Simulation summary

When Re incorporated on the Mo sublattice (site 1 of 3) in Mo2S3Se (P-6m2, No. 187) (1 of 12 replaced) is calculated with LDA (remark: doubtful: it includes the strain energy of another functional's geometry), the substitution energy is 1.69 eV.
When Sn incorporated on the Ga sublattice in InGaS2 (R3m, No. 160) (1 of 7 replaced) is calculated with PBE+D3, the substitution energy is 1.50 eV.
We ran SevenNet-l3i5 (machine-learned potential) on Se incorporated on the N sublattice (site 2 of 2) in β-trisilicon tetranitride (1 of 16 replaced) and found that its substitution energy is 5.21 eV.
We ran RPBE on Bi incorporated on the Zn sublattice in BeZnO2 (I-42d, No. 122) (1 of 8 replaced) (remark: doubtful: it includes the strain energy of another functional's geometry) and found that its substitution energy is 4.41 eV.